DFT results

Crystal; Case; Method; Remark; Result
OH⁻-induced splitting of GaCl2(H2O)-NH2 (GaN model cluster) at its Ga–N bond under aqueous conditions; extra explicit H2O: 3, etchant: 1 mol/L, reaction type: hydrolysis; r2SCAN-D4/SMD//B3LYP-D4; "this method missed its lab check; the metal has fewer neighbors than in many solids, so may react far more easily than its film; the metal may hold too few waters; ωB97M-V's barriers on metals are below measured ones"; "Gibbs energy barrier at 25 °C (largest rise from the reactants or any minimum reached first) 26.7 kJ/mol; log10 of the Eyring rate per bond in s⁻¹ (25 °C, 1 mol/L of etchant) 8.1"
hydrolysis of the Si-Si bond in Si(OH)3-SiH3 (a cluster model of silicon) in aqueous solution; microsolvated by 2 additional waters, in pure water, associative channel; ωB97M-V/SMD//B3LYP-D4; this method missed its lab check; "Gibbs energy barrier at 25 °C (largest rise from the reactants or any minimum reached first) 95.9 kJ/mol; log10 of the Eyring rate per bond in s⁻¹ (25 °C, in pure water) -4.0"
the aqueous cleavage of the Zr-O bond of ZrF3-OZr(OH)3 (a cluster model of ZrO2) by HF with H3O⁺; 3 further explicit waters, etchant at 1 mol/L, its parts already together, a path on which the metal first binds the new group; r2SCAN-D4/SMD//B3LYP-D4; "this method missed its lab check; the metal has fewer neighbors than in many solids, so may react far more easily than its film; the metal may hold too few waters; ωB97M-V's barriers on metals are below measured ones; forms with a further bridge, which can be much lower, were left out"; "Gibbs energy barrier at 25 °C (largest rise from the reactants or any minimum reached first) 54.3 kJ/mol; log10 of the Eyring rate per bond in s⁻¹ (25 °C, 1 mol/L of preassociated etchant) 3.3"
the aqueous cleavage of the Ge-Si bond of GeH(SiH3)2-SiH3 (a cluster model of SiGe) by water; 3 further explicit waters, in pure water, direct path with no adduct; LC-ωPBE-D3(BJ)/SMD//B3LYP-D4; "this method missed its lab check; ωB97M-V's barriers for Ge and SiGe are far above those from measured etch rates"; "Gibbs energy barrier at 25 °C (largest rise from the reactants or any minimum reached first) 205.8 kJ/mol; log10 of the Eyring rate per bond in s⁻¹ (25 °C, in pure water) -23.3"
aqueous cleavage of the Si-N bond of Si(OH)2-NH in the ring Si(OH)2NH(SiH2NH)3 (a cluster model of silicon nitride) by F⁻; associative pathway, 3 additional explicit waters, etchant concentration 1 mol/L; ωB97M-V/C-PCM//B3LYP-D4; "this method missed its lab check; ωB97M-V's Si-N barriers are far below those from measured etch rates"; "Gibbs energy barrier at 25 °C (largest rise from the reactants or any minimum reached first) 70.9 kJ/mol; log10 of the Eyring rate per bond in s⁻¹ (25 °C, 1 mol/L of etchant) 0.4"
Si–N bond cleavage in Si(NH2)3-NH2 (a silicon nitride cluster model) by HF2⁻ with NH4⁺ in aqueous solution; extra explicit H2O: 3, etchant: 1 mol/L, preassociated, mechanism: associative, path: alternative to lowest found; r2SCAN-D4/SMD//B3LYP-D4; "this method missed its lab check; ωB97M-V's Si-N barriers are far below those from measured etch rates"; Gibbs energy barrier at 25 °C (largest rise from the reactants or any minimum reached first) 25.6 kJ/mol
H2PO4⁻-induced splitting of SiF3-OSi(OH)3 (SiO2 model cluster) at its Si–O bond under aqueous conditions; associative pathway, 3 additional explicit waters, etchant concentration 1 mol/L; r2SCAN-D4/SMD//B3LYP-D4; this method missed its lab check; "Gibbs energy barrier at 25 °C (largest rise from the reactants or any minimum reached first) 36.3 kJ/mol; log10 of the Eyring rate per bond in s⁻¹ (25 °C, 1 mol/L of etchant) 6.4"
peracetic acid (PAA) oxidation of the Si–Si bond of the Si model cluster Si(SiH3)3–SiH3 in aqueous solution; oxidation in a single elementary step, 1 molar etchant, 3 more waters included explicitly; ωB97M-V/SMD//B3LYP-D4; this method missed its lab check; "Gibbs energy barrier at 25 °C (largest rise from the reactants or any minimum reached first) 108.0 kJ/mol; log10 of the Eyring rate per bond in s⁻¹ (25 °C, 1 mol/L of etchant) -6.1; log10 of the second-order Eyring rate constant per bond in L mol⁻¹ s⁻¹ (25 °C, dilute limit) -6.1"
aqueous cleavage of the Ge-F bond of [GeF5-F]²⁻ by acid hydrolysis with H3O⁺; 3 additional explicit water molecules, 1 M etchant, dissociative pathway; LC-ωPBE-D3(BJ)/SMD//B3LYP-D4; this method missed its lab check; "Gibbs energy barrier at 25 °C (largest rise from the reactants or any minimum reached first) 71.0 kJ/mol; log10 of the Eyring rate per bond in s⁻¹ (25 °C, 1 mol/L of etchant) 0.3"
Si–Ge hydrolysis (cluster: Si(GeH3)3-GeH3, model for: SiGe, reagent and solvent: water); associative mechanism in pure water, 3 extra explicit H2O, alternative to the lowest-energy path found; PBE0-D3(BJ)/SMD//B3LYP-D4; "this method missed its lab check; ωB97M-V's barriers for Ge and SiGe are far above those from measured etch rates"; Gibbs energy barrier at 25 °C (largest rise from the reactants or any minimum reached first) 138.1 kJ/mol
hydrolysis of the Si-Si bond in SiH(SiH3)2-SiH3 (a cluster model of silicon) in aqueous solution; competing direct path, no adduct formed, not the lowest path found, 3 extra explicit waters, pure water; PBE0-D3(BJ)/SMD//B3LYP-D4; this method missed its lab check; Gibbs energy barrier at 25 °C (largest rise from the reactants or any minimum reached first) 137.2 kJ/mol
aqueous cleavage of the Si-N bond of Si(OH)3-NH2 (a cluster model of silicon nitride) by water (helped by NH4⁺); 3 additional explicit waters, etchant concentration 1 mol/L, associative mechanism, alternative to the lowest-energy path located; ωB97M-V/C-PCM//B3LYP-D4; "this method missed its lab check; a structure keeps a stray imaginary mode; ωB97M-V's Si-N barriers are far below those from measured etch rates"; Gibbs energy barrier at 25 °C (largest rise from the reactants or any minimum reached first) 54.2 kJ/mol